DFT results

DFT (LDA) gives RbNaCdSe2 (I-4m2, No. 119) a calculated smallest direct gap of 0.946 eV.
SevenNet-l3i5 (machine-learned potential) gives NiRu2 (P-3m1, No. 164) a lowest optical phonon at the zone centre (negative if imaginary) of 83.73 cm⁻¹.
rVV10 gives MoTeS4 (P2/m, No. 10) ((100) in-plane biaxial strain of +1%) (remark: doubtful: it relaxed to a cell whose proportions differ from the given one's by over 8%) a net magnetic moment of 0.11 μB/atom.
r2SCAN+D3(BJ) gives RbLiGeF6 (P312, No. 149) (sheared by +2.4% between the [0001] and [1-100] axes) a mean electronic relative permittivity of 1.866 and a long-wavelength refractive index (mean over directions) of 1.366.
HSE06+D3 predicts that SiSSe (Ima2, No. 46) (pressure: 8 GPa) has a lowest optical phonon at the zone centre (negative if imaginary) of 117.8 cm⁻¹.
DFT-r2SCAN gives Li2TlGaTe4 (I-4, No. 82) (-1% uniaxial strain parallel to [001]) a volume of 32.2 Å³/atom.
DFT-HSE06 predicts that InB3P2As2 (Amm2) (remark: doubtful) has a calculated band gap of 0.53 eV.
DFT-r2SCAN gives InGaAl2N3As (Cm) a lowest optical phonon at the zone centre (negative if imaginary) of 126.3 cm⁻¹.